Computed values

WC run on trigonal NaAgCdSeS [P3m1], (1,1) superlattice finished: formation energy = -0.6 eV per atom
DFT (PBEsol) run on tetragonal CaNiSnGe₂ [I4mm] finished: computed energy gap = 0.0 eV
TASK run on GeSeS [P-4m2], 2 + 2 superlattice finished: computed energy gap = 0.9 eV
optB88-vdW run on CaYSeS [P4/mmm], 1 + 1 superlattice finished: volume = 23 Å3/atom
DFT (PBEsol) run on delafossite AgScO₂ finished: mh* (harmonic average over directions) = 0.625 m_e
SCAN run on cubic CsKV₂N₄ [F4̄3m] (remark: doubtful) finished: mh* (harmonic average over directions) = 0.290 m_e
PET-MAD-S 1.6 (machine-learned potential) run on orthorhombic IrRhGe₂ [Pmc2₁], (1,1) superlattice finished: volume = 16 Å3/atom
mBEEF run on monoclinic Ag₄Si₂TeSSe₄ [Cm], (1,1) superlattice finished: optical transition energy (median) = 4.917 eV
r2SCAN meta-GGA run on tetragonal Cs₂CaMgSb₂ [P4̄m2] finished: formation energy = -0.9 eV per atom
EAM (force field) run on rhombohedral Ta₃W₃Au₂ [R3̄], (2,2) superlattice finished: volume = 18 Å3/atom
MS-PBEl run on trigonal MgYAu₂Zn₂ [P3̄m1] finished: D(E) averaged from about 0.4 eV below to about 0.4 eV above EF = 0.439 states/eV per atom
MACE-MPA-0 (machine-learned potential) run on orthorhombic Mn₂Cu₅Ni₅ [Pmc2₁], (2,2) superlattice finished: Hill-averaged shear modulus GH = 58.23 GPa, VRH Young's modulus = 153.7 GPa, Poisson's ratio (Hill) = 0.319, longitudinal sound velocity vl (polycrystalline) = 5.097 km s⁻¹, vt (polycrystal) = 2.626 km s⁻¹, θD from the mean sound velocity = 384.3 K
r2SCAN meta-GGA run on tetragonal MnPtNi₆ [P4/mmm], (2,2) superlattice finished: formation energy = -0.1 eV per atom
r2SCAN meta-GGA run on monoclinic AgAuGeO₂ [C2/c] (remark: doubtful) finished: average electron effective mass = 0.36 m_e
r2SCAN meta-GGA run on orthorhombic MoSi [Pnma] (remark: doubtful: the average over energy may be far from the value at the Fermi level itself, and can even change the other way) finished: D(E) averaged from about 0.4 eV below to about 0.4 eV above EF = 0.404 states/eV per atom
HSE06 hybrid DFT run on cubic WRu₂In [Fm3̄m] finished: computed energy gap = 0.0 eV